Calculated properties

crystal & case & method & remark & result \\
\hline
gas-phase reaction SiH2Me2 + NH3 → SiHMe2(NH2) + H2 & - & ωB97M-V//PBE0-D3(BJ) & - & reaction enthalpy at 298 K -43.4 kJ/mol; Gibbs energy of reaction at 298 K and 1 bar -37 kJ/mol; Gibbs energy of reaction at 500 K and 1 bar -34 kJ/mol; Gibbs energy of reaction at 700 K and 1 bar -32 kJ/mol \\
cyclo[CH(SiCl2)CHCHCHCH]* ⟶ cyclo[CH(SiCl)CHCHCHCH]* + Cl* on CoSi2(111) with Si termination & - & harmonic transition-state theory on optB88-vdW//rev-vdW-DF2 & the same calculation in rev-vdW-DF2 missed its lab check on barriers & log10 of the forward rate constant in s⁻¹ (200 °C) 9.8; log10 of the forward rate constant in s⁻¹ (300 °C) 10.4; log10 of the forward rate constant in s⁻¹ (400 °C) 10.8; log10 of the backward rate constant in s⁻¹ (300 °C, per site at unit coverages) 10.7 \\
elementary step AlH(CH3)2* → Al(CH3)2* + H* over Al/Sc-terminated Al3Sc(111) with 16.4 Al adatoms per nm² & surface cell area 1.16 nm² & optB88-vdW//rev-vdW-DF2 & this method puts whole depositions too far uphill; the surface itself rearranges; the layer rearranges into a lower form than its reference; an adsorbed state may be short-lived & reaction energy (each species adsorbed separately) 0.19 eV \\
zinc-substituted bulk GaN in the graphite-like hexagonal phase (sheets held planar, 12.5% of cations substituted, compensated by removing 4.17% of the nitrogen) & relaxed lattice parameters and positions (zero stress), one Ga42Zn6N46 SQS, no configurational averaging & r2SCAN+rVV10 & not checked against measurements & energy relative to the wurtzite phase 411.9 meV per formula unit \\
gaseous BiMe3 & name: trimethylbismuth & ωB97M-V//ωB97X-D3(BJ) & - & Bi 6p share of the orbital emptied by vertical ionization 52 %; C 2p share of the orbital emptied by vertical ionization 25 %; Bi 6s share of the orbital emptied by vertical ionization 13 %; H 1s share of the orbital emptied by vertical ionization 7 %; root-mean-square radius of the orbital emptied by vertical ionization 2.0 Å \\
Ta(CH3)Cl(a) → TaCl(a) + CH3(a) at the Si-terminated TaSi2(10-12) surface & - & optB88-vdW//rev-vdW-DF2 & this method puts whole depositions too far uphill & reaction energy (each species adsorbed separately) -0.45 eV \\
amorphous InGaO_x (In/Ga = 1/1) & O atom (neighbours Ga at 1.93 Å (which has 5 O), In at 2.18 Å (6 O), In at 2.19 Å (7 O), In at 2.36 Å (6 O); 2.48 Å from the defect) at interstitial H (charge -1; as H on metal; nearest metals Ga at 1.7 Å, In at 2.0 Å, Ga at 2.7 Å, In at 3.3 Å and In at 3.3 Å) & r2SCAN ΔSCF & not checked against measurements; a learned potential made the glass; usually not the lowest form at this charge; without the cell's charged background, about 0.2 eV higher per unit of positive charge & core-level O 1s binding-energy shift (relative to its element's mean in the defect-free film) -0.78 eV \\
AlH3(N(CH3)3) adsorbed on Al-terminated RuAl(100) precovered with 2.5 acac per nm² & 1.61 nm² cell, acac: acetylacetonate & optB88-vdW//rev-vdW-DF2 & the same calculation in rev-vdW-DF2 missed its lab check on clean surfaces & adsorption energy (negative if bound) -1.87 eV \\